First-principles data

Within HSE06 ΔSCF on r2SCAN+rVV10 geometries, a surface Hf atom (bonded to 6 O, and to O of the adsorbate; 1.3 Å below the adsorbate-free surface's top heavy atom) beside intact adsorbed MeOH on bare monoclinic HfO2(-111) (coverage 0.76 per nm²) (remark: its lab check passed, but had no case like this; its calibration, in a metal, may not carry over; less sure for a transition metal in a compound) is found to have a core-level Hf 4f7/2 binding energy (from the vacuum level of the adsorbate-free surface, calibrated to one measured line) of 21.64 eV.

Within r2SCAN on r2SCAN+rVV10 geometries, a surface O atom (bonded to 3 Al; accepting an H bond from O; 2.9 Å below the adsorbate-free surface's top heavy atom) beside intact adsorbed SiF2 on amorphous Al2O3 with 7.2 OH per nm² (coverage 0.90 per nm²) (remark: one small patch, and a learned potential made the glass; the surface is metastable, as it has a lower form; a bond of the surface opens) is found to have a Bader charge of O (ground state) of -1.63 e and a Bader charge of O (with the core hole, counting its charge) of -0.94 e.

The band of the Si-Si stretch of SiH2 bonded to two Si (mixed with the Si-Si stretch of SiH3 bonded to Si; motion of the slab's own bonds; one mode per cell) at the reacting site after the step Si2H6(g) → Si2H5* + H* (at two bonded surface atoms (bare Si and bare Si)) on H-terminated Si(110) (apart from the reaction site) (1.3 nm² cell) was studied in rev-vdW-DF2 (remark: not checked against measurements; the product may have lower forms), where its infrared intensity (per cell, field normal to the surface) equals 0.2 km/mol.

Within rev-vdW-DF2, the reaction Ni(Cp)* + H* → Ni* + CpH* on Si-terminated NiSi2(111) (remark: this method puts whole depositions too far uphill) is found to have a reaction energy (each species adsorbed separately) of -0.08 eV.

Within DFT (r2SCAN), an interstitial Zn in OSG (SiCOH) (a quarter of bridging linkages CH$_{2}$) (charge +1, mean over cells' lowest sites) (remark: the glass is a bond-switching model) is found to have a Bader charge of Zn of 0.79 e and a net spin moment of 1 μB.

Within ωB97M-V//ωB97X-D3(BJ), gaseous VCl3I (name: trichloroiodovanadium) (remark: not checked against measurements; unsure, as CCSD(T) disagrees) is found to have an adiabatic ionization energy of 9.24 eV and an adiabatic electron affinity of 4.33 eV.

Within ωB97M-V//ωB97X-D3(BJ), the gas-phase protolysis CoCp(CO)2 + CH3OH → Co(CH3O)(CO)2 + CpH is found to have a Eckart tunneling factor at the highest transition state (100 °C, triplet path) of 1, a Eckart tunneling factor at the highest transition state (200 °C, triplet path) of 1, a Eckart tunneling factor at the highest transition state (300 °C, triplet path) of 1 and a Eckart tunneling factor at the highest transition state (400 °C, triplet path) of 1.

the fourth transition state in the aqueous cleavage of the Si-Si bond of Si(OH)F2-SiH3 (a cluster model of silicon) by HF2⁻ (3 further explicit waters, etchant at 1 mol/L, associative path; at this point: H transfer) was studied in ωB97M-V/SMD//B3LYP-D4, where its intrinsic atomic orbital charge on the central Si equals 2.08 e and its intrinsic atomic orbital charge on the leaving Si equals -0.28 e.